DFT results

heavily Be-doped 4H-SiC (P6_3mc) with 6.25% substitution on the C sublattice (3.0×10²¹ cm⁻³), periodic array of neutral dopants, site beside 4 Si (quasi-cubic), at the undoped r2SCAN lattice, site symmetry 3m, no spin-orbit coupling
functional: LAK on r2SCAN geometries
remark: not checked against measurements; another form is close in energy, and other methods may prefer it; the valence band edge is ill-defined
theoretical mean position of the second-lowest majority-spin-channel impurity band within the gap with respect to the valence-band top: 0.92 eV
theoretical bottom of the second-lowest in-gap impurity band in the majority-spin channel, referenced to the valence band maximum: 0.48 eV
theoretical top of the second-lowest majority-spin impurity band in the gap above the valence band edge: 2.12 eV
occupation fraction of the 2nd-lowest majority-spin gap-state band: 81 %
Be-projected weight of the second-lowest majority-spin impurity band within the bandgap: 30 %
projected weight on the beryllium dopant's neighbours of the second-lowest majority-spin impurity band in the band gap: 32 %